Computed values

We ran r2SCAN-D4//ωB97X-D3(BJ) on an intermediate of the gas-phase protolysis PtCl2(CO)2 + CH3CH(CH3)OH → Pt(CH3CH(CH3)O)Cl(CO)2 + HCl (singlet, whose only reacting bonds are the old H-O and the new Pt-O) (remark: not checked against measurements) and found that its relative enthalpy ΔH at 298 K (isolated reactants taken as zero) is 57.4 kJ/mol.
When the pre-reaction complex of the gas-phase protolysis TaCl5 + N2H4 → Ta(NH2NH)Cl4 + HCl (2S+1 = 1) is calculated with PW6B95-D3(BJ)//ωB97X-D3(BJ) (remark: not checked against measurements), the relative enthalpy ΔH at 298 K (isolated reactants taken as zero) is -120.6 kJ/mol.
We ran ωB97M-V//ωB97X-D3(BJ) on the gas-phase adduct of RhCl(CO) with SiH2Cl2 preceding oxidative addition to form Rh(SiH2Cl)Cl2(CO) (on the triplet surface) (remark: not checked against measurements) and found that its relative enthalpy ΔH at 298 K (isolated reactants taken as zero) is -43.7 kJ/mol.
We ran ωB97M-V//ωB97X-D3(BJ) on an intermediate of the gas-phase reaction MoO2Br2 + Si(NH2)3 → MoO2Br + SiBr(NH2)3 (doublet, with both the old and the new bonds; second reactant: a molecular model of a K centre, which is a threefold Si with an unpaired electron; surface modeled: silicon nitride) (remark: not checked against measurements) and found that its relative enthalpy ΔH at 298 K (isolated reactants taken as zero) is -201.5 kJ/mol.
When the reactant complex (RC) for SiCl3(CH2CH2CH3) + Si(OCH3)(OSiH3)3 → SiCl2(OCH3)(CH2CH2CH3) + SiCl(OSiH3)3 in the gas phase (singlet; second reactant: a molecular model of a methoxy group; surface modeled: silica) is calculated with r2SCAN-D4//ωB97X-D3(BJ) (remark: not checked against measurements), the relative enthalpy ΔH at 298 K (isolated reactants taken as zero) is -22.8 kJ/mol.
We ran ωB97M-V//ωB97X-D3(BJ) on the product complex of the gas-phase protolysis InCp + HCOOH → In(HCOO) + CpH (singlet) (remark: not checked against measurements) and found that its relative enthalpy ΔH at 298 K (isolated reactants taken as zero) is -30.7 kJ/mol.
We ran r2SCAN-D4//ωB97X-D3(BJ) on the pre-reaction complex of the gas-phase protolysis ZnCl2 + H2O2 → Zn(OOH)Cl + HCl (2S+1 = 1) (remark: not checked against measurements) and found that its relative enthalpy ΔH at 298 K (isolated reactants taken as zero) is -62.6 kJ/mol.
We ran PW6B95-D3(BJ)//ωB97X-D3(BJ) on the pre-reaction complex of the gas-phase protolysis HfCl4 + N2H4 → Hf(NH2NH)Cl3 + HCl (2S+1 = 1) (remark: not checked against measurements) and found that its relative enthalpy ΔH at 298 K (isolated reactants taken as zero) is -108.9 kJ/mol.
When the product complex of the gas-phase ligand exchange Al(CH3)2Cl + SiH2Cl2 → AlH(CH3)Cl + SiHCl2CH3 (singlet) is calculated with r2SCAN-D4//ωB97X-D3(BJ) (remark: not checked against measurements), the relative enthalpy ΔH at 298 K (isolated reactants taken as zero) is -47.3 kJ/mol.
We ran ωB97M-V//ωB97X-D3(BJ) on the reactant complex of the gas-phase protolysis Ir(C2H4)2Cp + HCl → Ir(C2H4)2Cl + CpH (2S+1 = 1) (remark: not checked against measurements) and found that its relative enthalpy ΔH at 298 K (isolated reactants taken as zero) is -31.0 kJ/mol.
We ran r2SCAN-D4//ωB97X-D3(BJ) on the reactant complex of the gas-phase reaction Hf(CH3O)3Cp + SiF(OH)(OSiH3)2 → Hf(OSiF(OSiH3)2)(CH3O)2Cp + CH3OH (singlet; second reactant: a molecular model of a silanol beside a fluoride; surface modeled: silica) (remark: not checked against measurements) and found that its relative enthalpy ΔH at 298 K (isolated reactants taken as zero) is -55.8 kJ/mol.
When the reactant complex of the gas-phase abstraction Mo(N(CH3)2)4 + H → Mo(CH3NCH2)(N(CH3)2)3 + H2 (total electron spin 1/2) is calculated with ωB97M-V//ωB97X-D3(BJ) (remark: not checked against measurements), the relative enthalpy ΔH at 298 K (isolated reactants taken as zero) is -143.0 kJ/mol.
When the post-reaction complex of the ligand exchange SiCl4 + Al(C2H5)3 → SiCl3CH2CH3 + Al(C2H5)2Cl in the gas phase (2S+1 = 1) is calculated with PBE0-D3(BJ)//ωB97X-D3(BJ) (remark: not checked against measurements), the relative enthalpy ΔH at 298 K (isolated reactants taken as zero) is -153.4 kJ/mol.
We ran r2SCAN-D4//ωB97X-D3(BJ) on the product complex for the gas-phase silylation reaction SnCl2 + SiH4 → Sn(SiH3)Cl + HCl (2S+1 = 1) (remark: not checked against measurements) and found that its relative enthalpy ΔH at 298 K (isolated reactants taken as zero) is 105.7 kJ/mol.
We ran ωB97M-V//ωB97X-D3(BJ) on the gas-phase adduct of RhCl(PF3) with SiH2Cl2 preceding oxidative addition to form RhH(SiHCl2)Cl(PF3) (on the triplet surface) (remark: not checked against measurements) and found that its relative enthalpy ΔH at 298 K (isolated reactants taken as zero) is -48.9 kJ/mol.
We ran r2SCAN-D4//ωB97X-D3(BJ) on an intermediate of the gas-phase reaction HfCl4 + SiH3OSiOSiH3 → Hf(SiCl(OSiH3)2)Cl3 (singlet, with both the old and the new bonds; second reactant: a molecular model of a twofold Si, which is a silylene; surface modeled: silica) (remark: not checked against measurements) and found that its relative enthalpy ΔH at 298 K (isolated reactants taken as zero) is -93.4 kJ/mol.
We ran PBE0-D3(BJ)//ωB97X-D3(BJ) on the prereaction complex for the ligand exchange MoOF4(g) + AlH3(g) → MoH(O)F3(g) + AlH2F(g) (2S+1 = 1) (remark: not checked against measurements) and found that its relative enthalpy ΔH at 298 K (isolated reactants taken as zero) is -59.0 kJ/mol.
We ran PW6B95-D3(BJ)//ωB97X-D3(BJ) on the product complex of the gas-phase reaction MoH2Cp2 + Si(NH2)4 → MoH(NH2)Cp2 + SiH(NH2)3 (singlet; second reactant: a molecular model of an amino group; surface modeled: silicon nitride) (remark: not checked against measurements) and found that its relative enthalpy ΔH at 298 K (isolated reactants taken as zero) is 104.9 kJ/mol.
We ran r2SCAN-D4//ωB97X-D3(BJ) on the WOF4···SiCl2 reactant complex on the gas-phase insertion pathway to WO(SiCl2F)F3 (2S+1 = 1) (remark: not checked against measurements) and found that its relative enthalpy ΔH at 298 K (isolated reactants taken as zero) is -37.5 kJ/mol.
We ran PBE0-D3(BJ)//ωB97X-D3(BJ) on an intermediate of the gas-phase ligand exchange Cu(acac)2 + AlH(CH3)2 → CuH(acac) + Al(acac)(CH3)2 (doublet, with both the old and the new bonds; acac: acetylacetonate) (remark: not checked against measurements) and found that its relative enthalpy ΔH at 298 K (isolated reactants taken as zero) is -126.1 kJ/mol.
We ran PW6B95-D3(BJ)//ωB97X-D3(BJ) on a gas-phase ligand-exchange intermediate (reactants AlF3 + BH3, products AlHF2 + BH2F) (singlet state, after bond formation but before bond cleavage) (remark: not checked against measurements) and found that its relative enthalpy ΔH at 298 K (isolated reactants taken as zero) is -93.7 kJ/mol.
We ran PBE0-D3(BJ)//ωB97X-D3(BJ) on the product complex of the gas-phase silylation Ru(Me-amd)2(CO)2 + Si2H6 → Ru(Me-amd)(SiH3)(CO)2 + SiH3N(C(CH3)(NCH3))(CH3) (singlet; Me-amd: N,N'-dimethylacetamidinate) (remark: not checked against measurements) and found that its relative enthalpy ΔH at 298 K (isolated reactants taken as zero) is -98.5 kJ/mol.
When the reactant complex of the gas-phase silylation MoCl4 + SiH4 → Mo(SiH3)Cl3 + HCl (triplet) is calculated with r2SCAN-D4//ωB97X-D3(BJ) (remark: not checked against measurements), the relative enthalpy ΔH at 298 K (isolated reactants taken as zero) is -6.0 kJ/mol.
When the reactant complex of the gas-phase reaction Al(CH3CH(CH3)O)(CH3)2 + Si(OCH3)(OSiH3)3 → Al(OSi(OSiH3)3)(CH3CH(CH3)O)(CH3) + C2H6 (singlet; second reactant: a molecular model of a methoxy group; surface modeled: silica) is calculated with r2SCAN-D4//ωB97X-D3(BJ) (remark: not checked against measurements), the relative enthalpy ΔH at 298 K (isolated reactants taken as zero) is -97.1 kJ/mol.
We ran PBE0-D3(BJ)//ωB97X-D3(BJ) on the prereaction complex for the ligand exchange PtCl2(CO)2(g) + SiH2I2(g) → PtClI(CO)2(g) + SiH2ClI(g) (2S+1 = 1) (remark: not checked against measurements) and found that its relative enthalpy ΔH at 298 K (isolated reactants taken as zero) is -22.0 kJ/mol.
When an intermediate of the gas-phase reaction MoOF4 + Si(NH2)3 → MoF4 + Si(O)(NH2)3 (doublet, with both the old and the new bonds; second reactant: a molecular model of a K centre, which is a threefold Si with an unpaired electron; surface modeled: silicon nitride) is calculated with ωB97M-V//ωB97X-D3(BJ) (remark: not checked against measurements), the relative enthalpy ΔH at 298 K (isolated reactants taken as zero) is -320.5 kJ/mol.
When the reactant complex (RC) for WCl5 + C6H5OH → W(OC6H5)Cl4 + HCl in the gas phase (doublet; second reactant: a molecular model of a phenolic hydroxyl; surface modeled: an oxidised carbon mask, or a resist) is calculated with PBE0-D3(BJ)//ωB97X-D3(BJ) (remark: not checked against measurements; strong spin-orbit coupling is left out), the relative enthalpy ΔH at 298 K (isolated reactants taken as zero) is -52.2 kJ/mol.
When an intermediate of the gas-phase ligand exchange Pt(MeCp)(CH3)3 + AlCl3 → Pt(CH3)3Cl + Al(MeCp)Cl2 (singlet state, after bond formation but before bond cleavage) is calculated with PW6B95-D3(BJ)//ωB97X-D3(BJ) (remark: not checked against measurements), the relative enthalpy ΔH at 298 K (isolated reactants taken as zero) is -94.6 kJ/mol.
We ran PW6B95-D3(BJ)//ωB97X-D3(BJ) on the MoO2F···HF product complex formed by gas-phase abstraction from MoO2F2 by atomic hydrogen (total electron spin 1/2) (remark: not checked against measurements) and found that its relative enthalpy ΔH at 298 K (isolated reactants taken as zero) is -62.8 kJ/mol.
When the reactant complex of the gas-phase protolysis NbF5 + (CH3)3CNH2 → Nb((CH3)3CNH)F4 + HF (singlet) is calculated with r2SCAN-D4//ωB97X-D3(BJ) (remark: not checked against measurements), the relative enthalpy ΔH at 298 K (isolated reactants taken as zero) is -126.8 kJ/mol.
We ran ωB97M-V//ωB97X-D3(BJ) on the WF5···CH3F product complex formed by gas-phase abstraction from WF6 by CH3 (total electron spin 1/2) (remark: not checked against measurements; strong spin-orbit coupling is left out) and found that its relative enthalpy ΔH at 298 K (isolated reactants taken as zero) is -42.2 kJ/mol.
When the reactant complex of the gas-phase insertion TiCpCl3 + SiH2 → Ti(SiH2Cl)CpCl2 (2S+1 = 1) is calculated with PBE0-D3(BJ)//ωB97X-D3(BJ) (remark: not checked against measurements), the relative enthalpy ΔH at 298 K (isolated reactants taken as zero) is -100.5 kJ/mol.